First-principles data

We ran transition-state theory on rev-vdW-DF2//r²SCAN+rVV10 on the etch step CH3Cl(g) → CH3 (on 1 Pt) + Cl (on 3 Pt) (CH3Cl breaking its C-Cl bond) on clean Pt(111) slab (1.07 nm² cell) (remark: not checked against measurements; its electronic state is in doubt) and found that its log10 of the reaction rate per free site (s⁻¹) from the gas at 1 Torr and 25 °C is -10.4, its log10 of the reaction rate per free site (s⁻¹) from the gas at 1 Torr and 250 °C is -4.9, its log10 of the reaction rate per free site (s⁻¹) from the gas at 1 Torr and 600 °C is -1.7, its log10 of the surface reaction rate constant in s⁻¹ at 25 °C, from the adsorbed state is -7.6, its log10 of the surface reaction rate constant in s⁻¹ at 250 °C, from the adsorbed state is 0.9 and its log10 of the surface reaction rate constant in s⁻¹ at 600 °C, from the adsorbed state is 5.5.
We ran transition-state theory on rev-vdW-DF2//r²SCAN+rVV10 on the etch step (*O)2ZrF2 + HF(g) → (*O)ZrF3···*OH (HF adding across the Zr-O back bond; once the site has reacted with 1 HF; Zr in place of the reacting Si atom; the site also has a dative bond to *OH) on silanol-terminated alpha-cristobalite SiO₂ (101) surface, 4.9 OH nm⁻², all single silanols (1.63 nm² cell) (remark: r2SCAN+rVV10 missed its lab check on barriers) and found that its log10 of the reaction rate per free site (s⁻¹) from the gas at 1 Torr and 600 °C is 4.8, its log10 of the surface reaction rate constant in s⁻¹ at 25 °C, from the adsorbed state is 10.5, its log10 of the surface reaction rate constant in s⁻¹ at 250 °C, from the adsorbed state is 11.7 and its log10 of the surface reaction rate constant in s⁻¹ at 600 °C, from the adsorbed state is 12.3.
We ran transition-state theory on rev-vdW-DF2//r²SCAN+rVV10 on the etch step CH3F(g) → CH3 (on 1 Si) + F (on 1 Si) (CH3F breaking its C-F bond) on bare 4H-SiC(11-20) (1.07 nm² cell) (remark: not checked against measurements; a lower path may exist; a spin crossing wasn't calculated) and found that its log10 of the reaction rate per free site (s⁻¹) from the gas at 1 Torr and 25 °C is 4.7, its log10 of the reaction rate per free site (s⁻¹) from the gas at 1 Torr and 250 °C is 3.9, its log10 of the reaction rate per free site (s⁻¹) from the gas at 1 Torr and 600 °C is 3.7, its log10 of the surface reaction rate constant in s⁻¹ at 25 °C, from the adsorbed state is 5.6, its log10 of the surface reaction rate constant in s⁻¹ at 250 °C, from the adsorbed state is 9.1 and its log10 of the surface reaction rate constant in s⁻¹ at 600 °C, from the adsorbed state is 11.0.
When the reaction SiH4(g) + H* → SiH3* + H2(g) (exchange with a surface group; the molecule's Si atom gives one of its own H atoms to the leaving group, and takes the surface's) at a surface Si atom on H/Si(001)-(2×1) with ε∥ = +1.5% (2.44 nm² cell) is calculated with transition-state theory on ωB97M-V//r²SCAN+rVV10 with a CCSD(T) cluster correction (remark: not checked against measurements), the log10 of the reaction rate per free site in s⁻¹ from the gas at 1 Torr and 400 °C is -12.4, the log10 of the reaction rate per free site in s⁻¹ from the gas at 1 Torr and 600 °C is -8.2, the log10 of the reaction rate per free site in s⁻¹ from the gas at 1 Torr and 800 °C is -5.5, the log10 of the reaction rate per free site in s⁻¹ from the gas at 1 Torr and 1000 °C is -3.7, the log10 of the surface reaction rate constant in s⁻¹, starting from the adsorbed state, at 400 °C is -5.4 and the log10 of the surface reaction rate constant in s⁻¹, starting from the adsorbed state, at 600 °C is -1.0.
We ran transition-state theory on HSE06-D3(BJ)//r²SCAN+rVV10 on the reaction Si2H6(g) → SiH3* + SiH3* (dissociative adsorption) at the two atoms of one dimer (bare Si and bare Si) on otherwise H-terminated Si₀.₇₅Ge₀.₂₅(001)-(2×1) (2.41 nm² cell) (remark: r2SCAN+rVV10 missed its lab check on barriers; one random arrangement of the alloy) and found that its log10 of the reaction rate per free site in s⁻¹ from the gas at 1 Torr and 400 °C is 2.9, its log10 of the reaction rate per free site in s⁻¹ from the gas at 1 Torr and 600 °C is 2.7, its log10 of the reaction rate per free site in s⁻¹ from the gas at 1 Torr and 800 °C is 2.6, its log10 of the reaction rate per free site in s⁻¹ from the gas at 1 Torr and 1000 °C is 2.5, its log10 of the surface reaction rate constant in s⁻¹, starting from the adsorbed state, at 400 °C is 9.5 and its log10 of the surface reaction rate constant in s⁻¹, starting from the adsorbed state, at 600 °C is 10.1.
When the ligand transfer F* + SiCl2(CH3)2 → Cl* + SiFCl(CH3)2, which hands Cl to the added Al atom (originally bonded to 5 F) on α-AlF₃(01-12) with a single AlF₃ ad-unit (1.92 nm² cell) is calculated with transition-state theory on ωB97M-V//r²SCAN+rVV10 (remark: r2SCAN+rVV10 missed its lab check on barriers; the barrier may be largely the molecule's release from another site), the log10 of the reaction rate per free site (s⁻¹) from the gas at 1 Torr and 150 °C is -8.7, the log10 of the reaction rate per free site (s⁻¹) from the gas at 1 Torr and 250 °C is -6.9, the log10 of the reaction rate per free site (s⁻¹) from the gas at 1 Torr and 350 °C is -5.7, the log10 of the surface reaction rate constant in s⁻¹ at 150 °C, from the adsorbed state is -6.8, the log10 of the surface reaction rate constant in s⁻¹ at 250 °C, from the adsorbed state is -3.1 and the log10 of the surface reaction rate constant in s⁻¹ at 350 °C, from the adsorbed state is -0.5.
When the etch step CF3I(g) → CF3 (on 1 O and 2 Sr) + I (on 2 Sr) (CF3I breaking its C-I bond) on bare SrO-terminated tetragonal SrTiO₃(001) (1.21 nm² cell) is calculated with transition-state theory on RPBE//r²SCAN+rVV10 (remark: not checked against measurements), the log10 of the reaction rate per free site (s⁻¹) from the gas at 1 Torr and 250 °C is -12.3, the log10 of the reaction rate per free site (s⁻¹) from the gas at 1 Torr and 600 °C is -6.5, the log10 of the surface reaction rate constant in s⁻¹ at 25 °C, from the adsorbed state is -19.5, the log10 of the surface reaction rate constant in s⁻¹ at 250 °C, from the adsorbed state is -5.6 and the log10 of the surface reaction rate constant in s⁻¹ at 600 °C, from the adsorbed state is 1.8.
When the ligand transfer F* + BCl3 → Cl* + BFCl2, which hands Cl to the added Hf atom (originally bonded to 6 F) on HfF4(100) with one added HfF4 unit (1.52 nm² cell) is calculated with transition-state theory on RPBE//r²SCAN+rVV10 (remark: r2SCAN+rVV10 missed its lab check on barriers; a higher saddle may lie on the way), the log10 of the reaction rate per free site (s⁻¹) from the gas at 1 Torr and 150 °C is -5.3, the log10 of the reaction rate per free site (s⁻¹) from the gas at 1 Torr and 250 °C is -4.1 and the log10 of the reaction rate per free site (s⁻¹) from the gas at 1 Torr and 350 °C is -3.3.
We ran transition-state theory on r²SCAN+rVV10 on the reaction In(CH3)3(g) + H* → In(CH3)2* + CH4(g) (exchange with a surface group; the molecule's C atom bonds to the surface group's H atom, and the rest of the molecule stays on the surface) at a surface N atom on H-covered AlN(000-1) (H on three top atoms in four, 1.00 nm² cell) (remark: not checked against measurements) and found that its log10 of the reaction rate per free site in s⁻¹ from the gas at 1 Torr and 1100 °C is 1.9, its log10 of the reaction rate per free site in s⁻¹ from the gas at 1 Torr and 1350 °C is 1.7, its log10 of the reaction rate per free site in s⁻¹ from the gas at 1 Torr and 1600 °C is 1.6, its log10 of the surface reaction rate constant in s⁻¹, starting from the adsorbed state, at 1100 °C is 9.4, its log10 of the surface reaction rate constant in s⁻¹, starting from the adsorbed state, at 1350 °C is 10.1 and its log10 of the surface reaction rate constant in s⁻¹, starting from the adsorbed state, at 1600 °C is 10.6.
When the reaction N-GaMe2* + NH3 → N-GaMe(NH2)* + CH4 (co-reactant's ligand exchange; following N-H* + GaMe3 → N-GaMe2* + CH4; the grafted Ga is bonded to one N and one NH2 of the surface) on GaN(10-10) surface with every top-layer Ga capped by one NH₂ and every top-layer N capped by one H (0.99 nm² cell) is calculated with transition-state theory on HSE06-D3(BJ)//r²SCAN+rVV10 (remark: r2SCAN+rVV10 missed its lab check on barriers), the log10 of the reaction rate per free site in s⁻¹ from the gas at 1 Torr and 100 °C is -18.1, the log10 of the reaction rate per free site in s⁻¹ from the gas at 1 Torr and 200 °C is -13.5, the log10 of the reaction rate per free site in s⁻¹ from the gas at 1 Torr and 300 °C is -10.5, the log10 of the reaction rate per free site in s⁻¹ from the gas at 1 Torr and 400 °C is -8.3, the log10 of the surface reaction rate constant in s⁻¹, starting from the adsorbed state, at 100 °C is -13.8 and the log10 of the surface reaction rate constant in s⁻¹, starting from the adsorbed state, at 200 °C is -8.0.
We ran transition-state theory on rev-vdW-DF2//r²SCAN+rVV10 on the etch step (*Si)2GeF2 + HF(g) → (*Si)GeF3 + *SiH (HF breaking the Ge-Si back bond; once the site has reacted with 1 F2) on Si₀.₅Ge₀.₅(100)-(2×1) with its dimer atoms each bearing one F (at a site where one Ge atom starts bonded to F at 1.72, F at 1.77, Si at 2.39, Si at 2.40 Å, 1.22 nm² cell) (remark: r2SCAN+rVV10 missed its lab check on barriers; one random arrangement of the alloy) and found that its log10 of the reaction rate per free site (s⁻¹) from the gas at 1 Torr and 25 °C is -19.6, its log10 of the reaction rate per free site (s⁻¹) from the gas at 1 Torr and 250 °C is -10.0, its log10 of the reaction rate per free site (s⁻¹) from the gas at 1 Torr and 600 °C is -4.7, its log10 of the surface reaction rate constant in s⁻¹ at 25 °C, from the adsorbed state is -16.5, its log10 of the surface reaction rate constant in s⁻¹ at 250 °C, from the adsorbed state is -4.0 and its log10 of the surface reaction rate constant in s⁻¹ at 600 °C, from the adsorbed state is 2.7.
When the reaction Ge2H6(g) → Ge2H5* + H* (dissociative adsorption) at the two atoms of one dimer (bare Ge and bare Ge) on clean germanium (001) surface with a 2×1 reconstruction (2.56 nm² cell) is calculated with transition-state theory on RPBE//r²SCAN+rVV10 (remark: r2SCAN+rVV10 missed its lab check on barriers), the log10 of the reaction rate per free site in s⁻¹ from the gas at 1 Torr and 300 °C is -5.6, the log10 of the reaction rate per free site in s⁻¹ from the gas at 1 Torr and 400 °C is -4.6 and the log10 of the reaction rate per free site in s⁻¹ from the gas at 1 Torr and 500 °C is -3.8.
We ran transition-state theory on ωB97M-V//r²SCAN+rVV10 on the etch step (*N)2(*NH)SiF + COF2(g) → (*N)2SiF2 + *NH(COF) (COF2 breaking the Si-N back bond (to *NH)) on (0001) surface of β-Si₃N₄ with 6.0 NH₂ nm⁻² and 6.0 NH nm⁻² (1.50 nm² cell) (remark: r2SCAN+rVV10 missed its lab check on barriers) and found that its log10 of the reaction rate per free site (s⁻¹) from the gas at 1 Torr and 25 °C is -38.6, its log10 of the reaction rate per free site (s⁻¹) from the gas at 1 Torr and 250 °C is -22.1, its log10 of the reaction rate per free site (s⁻¹) from the gas at 1 Torr and 600 °C is -13.2, its log10 of the surface reaction rate constant in s⁻¹ at 25 °C, from the adsorbed state is -33.2, its log10 of the surface reaction rate constant in s⁻¹ at 250 °C, from the adsorbed state is -14.6 and its log10 of the surface reaction rate constant in s⁻¹ at 600 °C, from the adsorbed state is -4.7.
When the etch step CF4(g) → CF3 (on 1 Hf and 1 O) + F (on 2 Hf) (CF4 breaking its C-F bond) on m-HfO₂(001), clean surface (1.06 nm² cell) is calculated with transition-state theory on ωB97M-V//r²SCAN+rVV10 (remark: not checked against measurements; the surface is metastable, as it has a lower form), the log10 of the reaction rate per free site (s⁻¹) from the gas at 1 Torr and 25 °C is -21.8, the log10 of the reaction rate per free site (s⁻¹) from the gas at 1 Torr and 250 °C is -11.6, the log10 of the reaction rate per free site (s⁻¹) from the gas at 1 Torr and 600 °C is -6.0, the log10 of the surface reaction rate constant in s⁻¹ at 25 °C, from the adsorbed state is -16.8, the log10 of the surface reaction rate constant in s⁻¹ at 250 °C, from the adsorbed state is -4.4 and the log10 of the surface reaction rate constant in s⁻¹ at 600 °C, from the adsorbed state is 2.2.
When the reaction Si2H6(g) → SiH3* + SiH3* (dissociative adsorption; SiH3 goes to the Ge atom and SiH3 to the Sn atom) at the two atoms of one dimer (bare Ge and bare Sn) on H-terminated Ge(001)-(2×1) except at the reaction site (2.56 nm² cell) is calculated with transition-state theory on r²SCAN+rVV10 (remark: this method missed its lab check on barriers), the log10 of the reaction rate per free site in s⁻¹ from the gas at 1 Torr and 300 °C is 1.6, the log10 of the reaction rate per free site in s⁻¹ from the gas at 1 Torr and 400 °C is 1.6, the log10 of the reaction rate per free site in s⁻¹ from the gas at 1 Torr and 500 °C is 1.6, the log10 of the surface reaction rate constant in s⁻¹, starting from the adsorbed state, at 300 °C is 8.5, the log10 of the surface reaction rate constant in s⁻¹, starting from the adsorbed state, at 400 °C is 9.0 and the log10 of the surface reaction rate constant in s⁻¹, starting from the adsorbed state, at 500 °C is 9.3.